| Compound | Space group | Method | Remark | ΔHf [eV per atom] |
|---|---|---|---|---|
| VNbTi | #129 | HSE | doubtful: it includes the strain energy of another functional's geometry | 0.06 |